Computed values

2H-AlN, nearest-neighbor B_Al–Si_Al pair, charge 0, spin 1/2, about C1 symmetry, nucleus: Si with 4 N at 1.69 to 1.80 Å, part of the defect, 3.78 Å from the atom with the most spin; DD-PBE0 on HSE06 geometries; net spin on the atom (in its Voronoi cell) 0.001 electrons
amorphous LaAlO3, reaction Al-O + NH3 → Al-NH2 + H-O of one molecule with one Al-O bond, at one 1.78 Å bond picked for a low transition state, with the attacked Al bonded to 4 O, and the leaving O to 2 Al and 2 La at angles of 99°, 109° and 136° to the bond; transition-state theory on r2SCAN+rVV10 (remark: not checked against measurements; a learned potential made the glass; other bonds change too; the search is unsure in glasses with a metal; no tunnelling or back reaction); log10 of the rate constant in s⁻¹ (once the molecule is beside the bond, 400 °C) 11.6; log10 of the rate constant in s⁻¹ (once the molecule is beside the bond, 900 °C) 12.2
tetragonal WSi2 (I4/mmm), freestanding 1.14-nm-thick (110)-oriented thin film, 5 atomic layers, with 5.6 O atoms/nm² adsorbed in an ordered layer on the top face; RPBE on rescaled r2SCAN geometries (remark: this method missed its lab check on elements' work functions); work function (mean of the top and bottom faces) 4.43 eV
bare tungsten (110) substrate, band of the Mo-O stretch of O bonded to Mo and W (one mode per cell) at the reacting site after the step MoOCl4 → MoOCl3* + Cl*, 1.1 nm² cell; rev-vdW-DF2 (remark: not checked against measurements; the product may have lower forms); infrared intensity (per cell, field normal to the surface) 0.1 km/mol
near-interface indium vacancy at the Al2O3/In0.5Ga0.5As(001) interface with cation termination, 9.3 Å into the In0.5Ga0.5As from interface 2, the lower cation-terminated (001) face of In0.5Ga0.5As against Al2O3, at a site bonded to 4 As; TASK (remark: one site in one model; one charge is only metastable; the defect moves or rebonds away from this site; the same calculation in HSE06 missed its lab check); transition level above valence band of In0.5Ga0.5As (+3/+1) -0.16 eV; transition level above valence band of In0.5Ga0.5As (+2/+1) -0.45 eV
monoclinic HfO2 (P21/c), N on O's site next to interstitial Li, charge +1, spin 1/2, on the O site with 3 Hf at a mean 2.08 Å, about C1 symmetry, nucleus: Hf with 6 O at 2.07 to 2.23 Å, 1 N at 2.15 Å and 1 Li at 2.46 Å, 2.15 Å from the atom with the most spin; DD-PBE0 on HSE06 geometries (remark: this charge is never the stable one; the isotropic part lacks core polarization); isotropic ¹⁷⁷Hf hyperfine coupling a -16.2 MHz; axial ¹⁷⁷Hf hyperfine coupling b (A∥ = a + 2b) -0.83 MHz
AlCl adsorbed on Al/Cu-terminated η2-CuAl(001) (axes b < c < a); rev-vdW-DF2 (remark: this method missed its lab check on binding energies); harmonic free energy of adsorption at 10 Pa (200 °C) -0.70 eV; harmonic free energy of adsorption at 10 Pa (300 °C) -0.46 eV; harmonic free energy of adsorption at 10 Pa (400 °C) -0.22 eV
gaseous GaMe2(tBu), name: (tert-butyl)dimethylgallium; G0W0@ωB97X-D3(BJ)//ωB97X-D3(BJ) (remark: not checked against measurements); binding energy of occupied level 8 (counted from the highest, with levels of like energy grouped) 15.6 eV; binding energy of occupied level 9 (counted from the highest, with levels of like energy grouped) 17.9 eV; binding energy of occupied level 10 (counted from the highest, with levels of like energy grouped) 21.7 eV; binding energy of occupied level 11 (counted from the highest, with levels of like energy grouped) 22.1 eV; binding energy of occupied level 12 (counted from the highest, with levels of like energy grouped) 24.9 eV; binding energy of occupied level 13 (counted from the highest, with levels of like energy grouped) 25.2 eV
adsorbate-free Co(0001) surface, ordered monolayer of the phosphonic acid C18H39O3P (R-PO(OH)2 → RPO3* + H2, R = octadecyl), 4.76 molecules per nm², 1 per cell; rev-vdW-DF2 (remark: this kind of calculation missed its lab check; such tilts were far too large); tilt of the tails from the surface normal 36 degrees
β-Si3N4(10-10) with surface densities of 4.5 nm⁻² for NH2 and 4.5 nm⁻² for NH, band of the C-H stretch of CH3 bonded to N (the lower in wavenumber of 2 such; 3 modes per cell) at the reacting site after the step N-H* + Hf(NMe2)4 → N-Hf(NMe2)3* + HNMe2, 1.3 nm² cell; rev-vdW-DF2 (remark: not checked against measurements; the product may have lower forms); infrared intensity (per cell, field normal to the surface) 43 km/mol
the gas-phase ligand exchange RhF6 + Al(C2H5)3 → Rh(C2H5)F5 + Al(C2H5)2F; PW6B95-D3(BJ)//ωB97X-D3(BJ) (remark: not checked against measurements; a species has a lower, rearranged form; a species is a high-lying quartet, not what would really form); reaction enthalpy at 298 K -337.6 kJ/mol
the aqueous reaction H2O2 + SiF(OH)3 → H2O + SiF(OH)2(OOH), undissociated molecules at 1 mol/L in pure water, no explicit solvent; PBE0-D3(BJ)/SMD//B3LYP-D4 (remark: checked against only a few measurements); Gibbs energy of reaction at 25 °C 31.6 kJ/mol